| Compound | Symmetry | System | Functional | Remark | Result |
|---|---|---|---|---|---|
| SiGe | F$\bar{4}$3m | Ge primary knock-on atom (PKA), bonded to 4 Si, 144-atom cell at 0 K, kicked along [-0.08 -1 -0.75], 33° from pointing at a bonded neighbour, on a line that passes 0.6 Å from the Ge atom 3.9 Å ahead | r2SCAN molecular dynamics | not checked against measurements; the atoms were still rearranging at a trajectory's end; the damage lies in a narrow window, as a stronger kick left none; from the kinematics of one head-on collision with a free atom | threshold Xe ion energy for any lasting displacement damage 17.9 eV; knock-on threshold E$_{th}$ (incident electron energy, any stable defect) 392 keV |
| substitutional defect C_Te in an unsupported GaTe sheet one monolayer thick | - | - | HSE06 | such sites, shapes and spins missed their lab check | total spin moment, charge state +1 1 μ_B; distance from C to the nearest Ga atom, charge state q = +1 1.94 Å; Bader charge on C (q = +1) -1.47 e; total spin moment, charge state 0 0.0 μ_B; distance from C to the nearest Ga atom, charge state q = 0 1.93 Å; Bader charge on C (q = 0) -1.47 e |
| reaction of adsorbed CH$_{3}$CH$_{2}$OH with adsorbed F to give adsorbed CH$_{3}$CH$_{2}$O and adsorbed HF on Ir(111) pre-covered with 11.6 F atoms per nm² | - | 1.03 nm² cell | r2SCAN+rVV10//rev-vdW-DF2 | the same calculation in rev-vdW-DF2 missed its lab check on clean surfaces' barriers; only an estimate, as no saddle converged | activation barrier from reactants adsorbed at infinite separation 0.34 eV; E$_{TS}$(covered) − E$_{TS}$(clean), both relative to the gas phase -1.33 eV |
| a-HfO$_{2}$ (6.7 OH/nm²) | - | reaction GeH4 → GeH3* + H* (with the H going to the surface's O), 1.19 nm² cell, gas at 10 Pa | transition-state theory on ωB97M-V//r2SCAN+rVV10 | r2SCAN+rVV10 missed its lab check on sticking probabilities; one patch of a glass that a learned potential made; other bonds change too; with estimated vibrations | lg(k/s⁻¹) for the reaction starting from the adsorbed state, 250 °C 0.1 |
| wet-chemical oxidation of the Ge-H bond in GeF$_{3}$-H with aqueous PAA (peracetic acid) | - | 3 further explicit waters, etchant at 1 mol/L, multistep oxidation | ωB97M-V/C-PCM//B3LYP-D4 | this method missed its lab check; probably too high, as this functional overestimates saddles with a long O-O bond | Gibbs energy of the third transition state relative to the separated reactants (Ge-O forms, H-O forms, Ge-H breaks, O-O breaks and 2 H transfers, 25 °C) 110.4 kJ/mol |
| a-TiO$_{2}$ (4.1 OH/nm²) | - | inhibitor layer of butylphosphonic acid (bound by BuPO3H2 + OH* → PC4H10O3* + H2O), 1.46 nm² cell | optB88-vdW//r2SCAN+rVV10 | r2SCAN+rVV10 missed its lab check on layers' densities and losses; one patch of a glass that a learned potential made | θ$_{sat}$, until sites run out or further molecules gain over 1.1 eV less than the first 3.4 molecules per nm² |
| hafnium zirconium oxide (HfZrO$_{4}$) | Cmmm | substitutional Al on the Hf site ($\mathrm{Al_{Hf}}$) | r2SCAN with HSE06 band edges + a polaron self-interaction correction | this method missed its lab check on levels | ZPL of the conduction-band-to-defect transition (initial charge state 0) 4.42 eV; Franck–Condon shift for electron capture at charge 0 1.41 eV; ⟨ħω⟩ (e⁻ capture, initial q = 0) 52 meV; lower bound on the Huang–Rhys factor S for electron capture in charge state 0 27.3; classical ΔE$_{b}$ for nonradiative electron capture at charge 0 1.60 eV; full width at half maximum of the emission band at 300 K for electron capture at charge 0 0.73 eV |
| hydroxylated monoclinic ZrO2(-111), with 4.5 bridging OH per nm², after adsorbing 0.8 HF per nm² | - | 1.33 nm² cell | HSE06//r2SCAN+rVV10 | a rebuilt layer, which a real surface needn't reach | energy of the slab's highest occupied electronic state, with the vacuum level at zero -7.30 eV; vacuum-aligned CBM energy of the slab -1.82 eV |
| bromine–rhenium neutral-atom pair in isolation | - | lowest electronic state found, classical scattering by the repulsive part of the potential, by centre-of-mass energy | scalar-relativistic Hartree-Fock | not checked against measurements | momentum-transfer cross section at 100 eV 5.05 Å²; momentum-transfer cross section at 300 eV 3.20 Å²; momentum-transfer cross section at 1000 eV 1.78 Å²; momentum-transfer cross section at 3000 eV 0.990 Å² |
| zinc-blende InP | F-43m | O on P's site, charge 0, spin 1/2, about Td symmetry, nucleus: In with 1 O at 2.31 Å and 3 P at 2.58 to 2.59 Å, 2.31 Å from the atom with the most spin, mean of 4 alike | HSE06 | the isotropic part lacks core polarization | isotropic hyperfine coupling constant a$_{iso}$ for ¹¹⁵In 834 MHz; axial component of the ¹¹⁵In hyperfine tensor, (A∥ − a$_{iso}$)/2 26.3 MHz |
| Nb-site Zr at the (11$\bar{2}$0) 180° domain boundary in R3c LiNbO$_{3}$ | - | the Y wall, charge -1, defect at (0, 0, 0) of the non-polar parent's rhombohedral cell, one defect per 82 Å² of wall | HSE06 on r2SCAN+rVV10 geometries | not checked against measurements; uncorrected for its images' field, which can attract the wall | E$_{bind}$ (defect–wall, positive when attractive) 0.080 eV; energy difference between the two domains (absolute value) 0.002 eV |
| HfSiO4 | I41/amd | vacancy of Si, charge +1, spin 3/2, about Cs symmetry | DD-PBE0 on HSE06 geometries | this charge is never the stable one; a lower, rearranged state exists; the state is in doubt; the ground state is unsure | combined contribution of all hafnium atoms to the net spin magnetisation -0.03 electrons; combined contribution of all oxygen atoms to the net spin magnetisation 3.04 electrons; combined contribution of all silicon atoms to the net spin magnetisation -0.01 electrons |
| H-covered 4H-SiC(0001) | - | neutral O atom on C's site, 0.98 nm² cell | rev-vdW-DF2//r2SCAN+rVV10 | r2SCAN+rVV10 missed its lab check; includes a rearrangement of the surface | segregation energy from the sixth atomic layer to the second atomic layer (negative if favourable) -0.70 eV; segregation energy from the sixth atomic layer to the fourth atomic layer (negative if favourable) -0.08 eV |
| 4H-SiC | P63mc | interstitial O, 4H polytype, charge -1, spin 1/2, about Cs symmetry, nucleus: C with 4 Si at 1.82 to 1.88 Å, 1.88 Å from the atom with the most spin | HSE06 | this charge is never the stable one; probably depends on the cell's size | ∫(ρ↑ − ρ↓) dV over the atom's Voronoi cell 0.032 electrons; spin-up minus spin-down s occupation in the atom's PAW sphere 0.004 electrons; atomic p spin population ρ$_{p}$ (PAW sphere) 0.006 electrons |
| Zr5Rh2In4 | Pbam | r2SCAN structure, axes c < a < b | r2SCAN + Boltzmann transport with a constant mean free path | this method missed its lab check; so anisotropic that a polycrystal's value can lie far from the mean | apparent carrier concentration from the magnitude of the mean Hall coefficient at 295 K 0.216 ×10²² cm⁻³; Hall mobility μ$_{H}$ at 295 K per nanometer of mean free path 8.18 cm²/Vs |
| molybdenum–xenon neutral-atom pair in isolation | - | lowest electronic state found, relative to the separate atoms | scalar-relativistic MP2 | not checked against measurements; less sure, as one determinant describes the pair poorly | interatomic potential energy U(r) at r = 2.2 Å 3.218 eV |
| a-SiO$_{2}$ (4.1 OH/nm²) | - | reaction [C11H19O2]* + MoCl5 → Cl* + [C11H19O2]MoCl4 at a full inhibitor layer of 2,2,6,6-tetramethyl-3,5-heptanedione (enol) (bound by Hthd + OH* → C11H19O2* + H2O; 1.4 per nm²), 1.45 nm² cell, gas at 10 Pa | transition-state theory on rev-vdW-DF2//r2SCAN+rVV10 | not checked against measurements; from a constrained structure, not a true saddle; one patch of a glass that a learned potential made; the final products' energy is unknown; the reference layer relaxed to a lower form; the slab has a lower form; with estimated vibrations | log10 of the net rate per site in s⁻¹ at 250 °C, ignoring competing reactions -33.5; log10 of the net rate per site in s⁻¹ at 400 °C, ignoring competing reactions -26.4; log10 of the net rate per site in s⁻¹ at 550 °C, ignoring competing reactions -21.9 |
| (100) silicon substrate, originally bare with buckled dimers in a p(2×2) pattern, that has taken up 1.7 × 10¹⁴ F atoms cm⁻² | - | recoil ejection of SiF from the surface, kick along the outward normal to the group SiF as a whole, which has 3 Si-Si bonds to the surface and whose Si lies 1.51 Å below the highest atom, 1.18 nm² cell at 0 K | r2SCAN | Bader's method divides the host's own bonds unreliably | Bader charge on the kicked Si atom before the kick 0.85 e; mean partial charge from Bader analysis on the silicon attached to it before momentum transfer 0.22 e |
| gas-phase reaction AlH2(tBu) → AlH3 + Me2C=CH2 | - | - | PBE0-D3(BJ) | the same calculation in ωB97M-V missed its lab check | single-step enthalpy barrier at 298 K 106.3 kJ mol⁻¹; entropy of activation at 298 K and 1 bar (one step) -19 J/(mol K) |
| clean (0001) face of Al$_{2}$O$_{3}$ in the alpha phase | - | C atom (bonded to 3 H and Si; C-Si 1.85 Å; one of 2 alike) of intact adsorbed SiMe3(OMe), coverage 0.73 per nm² | r2SCAN ΔSCF on r2SCAN+rVV10 geometries | its lab check passed, but had no case like this; at best metastable, as a reacted form is lower | C 1s XPS binding energy referred to the vacuum level of the surface before adsorption and calibrated to a single measured peak 289.51 eV |
| vanadium–cesium neutral-atom pair in isolation | - | lowest electronic state found, relative to the separate atoms | scalar-relativistic Hartree-Fock | not checked against measurements | interatomic potential energy U(r) at r = 1.3 Å 59.75 eV; interatomic potential energy U(r) at r = 1.4 Å 42.01 eV; interatomic potential energy U(r) at r = 1.5 Å 29.89 eV; interatomic potential energy U(r) at r = 1.6 Å 21.45 eV; interatomic potential energy U(r) at r = 1.8 Å 11.41 eV; interatomic potential energy U(r) at r = 2 Å 6.498 eV |
| aqueous cleavage of the Si-O bond of Si(OH)3-OB(OH)3⁻ (a cluster model of borosilicate glass) by water (helped by H3PO4) | - | 3 further explicit waters, etchant at 1 mol/L, associative path | ωB97M-V/C-PCM//B3LYP-D4 | this method missed its lab check; the change with temperature is unreliable | base-10 logarithm of the per-bond Eyring rate in s⁻¹ at 80 °C and an etchant concentration of 1 mol L⁻¹ -0.2; base-10 logarithm of the per-bond Eyring rate in s⁻¹ at 160 °C and an etchant concentration of 1 mol L⁻¹ 2.0 |
| (100) surface of HfF$_{4}$ | - | reaction Hf* + 4 F* + 2 SiCl4(g) → Hf vacancy + HfF2Cl2(g) + 2 SiFCl3(g) at a top Hf atom (originally bonded to 6 F), 1.52 nm² cell | rev-vdW-DF2//r2SCAN+rVV10 | r2SCAN+rVV10 missed its lab check on which materials etch | ΔE$_{overall}$ per atom removed 2.15 eV |
| the gas-phase reaction BH2(nPr) → BH3 + propene | - | - | PBE0-D3(BJ) | not checked against measurements | ΔH_298K for the reaction 144.2 kJ mol⁻¹; entropy of reaction at 298 K and 1 bar 138 J/(mol K) |